First-principles data

[HSE06 on r2SCAN+rVV10 geometries] an α-In2Se3-type monolayer of AlInTe3 (Te-Al-Te-In-Te from the bottom), relaxed from a polar start, fourfold metal below and sixfold above (remark: not checked against measurements; another form is lower than the polar one): calculated bandgap = 1.20 eV
[r²SCAN] amorphous In-Zn oxide (In:Zn = 5:1), In atom (with a share of the trapped electrons; neighbours O at 2.13, 2.13, 2.23 and 2.33 Å; nearest metal In at 2.85 Å; 3.5 Å from the defect) at interstitial H (charge -1; as a hydroxyl; nearest metals Zn at 2.5 Å, In at 2.6 Å, In at 2.9 Å, In at 2.9 Å and In at 3.0 Å) (remark: such values missed their lab check, which had only other elements; a learned potential made the glass; it may ionize in a larger cell; metals trap two of the electrons, and in HSE06 such forms are almost never as stable as charge +1; the sign means little, as η is near 1): nuclear quadrupole interaction constant C_Q(¹¹⁵In) = -229 MHz, EFG tensor asymmetry = 0.93
[harmonic transition-state theory on rev-vdW-DF2] surface reaction CF₃CHCHC(CF₃)O* → CF₃CCHC(CF₃)O* + H* over θ-CuAl₂(101) (Al/Cu termination) (remark: this method missed its lab check on barriers): log10(k_rev/s⁻¹) at 300 °C, per site at unit coverages = 3.5, reactive sticking coefficient at 300 °C (log10) = 0.0
[RPBE//rev-vdW-DF2] (CH₃)₃CNH₂ on CH₃-precovered Ru(0001) (5.9 CH₃/nm²), 1.02 nm² surface supercell (remark: the same calculation in rev-vdW-DF2 missed its lab check on clean surfaces): adsorbate binding energy (negative = attractive) = 0.67 eV, shift in adsorption energy vs. the clean surface (positive if weaker) = 0.98 eV
[PBEsol on HSE06 geometries] polar orthorhombic hafnia [Pca2₁, no. 29], complex formed by substitutional scandium on the hafnium site and substitutional tantalum on the hafnium site, charge -1, spin 1/2, about C1 symmetry, nucleus: Hf with 7 O at 2.04 to 2.25 Å, 3.51 Å from the atom with the most spin (remark: the electron may be partly the host's own): Voronoi spin population of the atom = 0.006 electrons
[HSE06] monoclinic zirconium dioxide [P2₁/c, no. 14], substitutional nitrogen on the oxygen site, 3-fold Zr-coordinated O site, mean distance 2.09 Å, total magnetic moment 1 μB for q = +2 and 0 μB for q = +1, metastable configuration for q = +2 (remark: one charge is never the lowest (negative U); such values missed their lab check): emission bandwidth at 0 K for electron capture by a center of charge +2 = 0.61 eV
[r2SCAN+rVV10] one Br atom on free-standing graphene with a divacancy whose 4 rim atoms are replaced by N, at the transition state for permeation (remark: within the noise): 3rd-highest guest vibrational wavenumber in the frozen-sheet harmonic approximation, imaginary as negative = -77 cm^-1
[RPBE-D3//r2SCAN+rVV10] XeF₂/hydroxylated bixbyite In₂O₃(111), bridging OH density 3.4 nm⁻², molecular adsorbate, areal density 0.56 nm⁻² (remark: not checked against measurements; at best metastable, as a reacted form is lower in r2SCAN+rVV10): electronic adsorption energy ΔE_ads, exothermic negative = -0.49 eV